{"compound": "hydroxylated (-111) surface of monoclinic ZrO2 with 4.5 bridging OH groups per nm²", "system": "surface Zr atom (bonded to 6 O, and to N of the adsorbate; 1.5 Å below the adsorbate-free surface's top heavy atom; one of 2 alike) beside the adsorbed product of the step O-H* + Hf(NMe2)4 → O-Hf(NMe2)3* + HNMe2, coverage = 0.75/nm2", "method": "HSE06 ΔSCF on r2SCAN+rVV10 geometries", "remark": "its lab check passed, but had no case like this; the product may have lower forms; less sure for a transition metal in a compound", "ΔBE(Zr 3d5/2) vs. the substrate peak [eV]": -0.05}
{"compound": "OH-terminated α-cristobalite SiO2(101) bearing 4.9 single Si–OH groups per square nanometer", "system": "Zr atom (in C4H14N3Zr; bonded to 3 N, and to 2 O of the surface) of the adsorbed product of the step O-Zr(NMe2)3* + NH3 → O-Zr(NH2)(NMe2)2* + HNMe2 (earlier: Zr(NMe2)4 binds at O-H and loses NMe2 as HNMe2), coverage = 0.61/nm2", "method": "PBEsol ΔSCF on r2SCAN+rVV10 geometries", "remark": "not checked against measurements; the product may have lower forms; less sure for a transition metal in a compound", "core-level Zr 3d5/2 binding-energy shift (relative to Zr bonded to 4 N in gaseous Zr(NMe2)4) [eV]": 1.00}